r2SCAN on r2SCAN+rVV10 geometries gives one triplet O2 molecule in compacted SiO2 glass (lowest-energy solute site in one amorphous cell, centred 2.79 Å from the nearest atom of the solute-free host, minimum solute–host separation r(O–O) = 2.75 Å) (remark: not checked against measurements; the glass is a bond-switching model; the search can miss sites where the gas takes an electron or reacts) a ΔE_sol (free gas → dissolved state, negative if exothermic) of 0.00 eV.